Simulation summary

Task: estimate the DFT (r2SCAN) result for CoNiPt [Imm2].
Answer: absolute value of the nuclear quadrupole coupling constant of nickel 8.54 MHz and highest-frequency Ni NQR line 4.31 MHz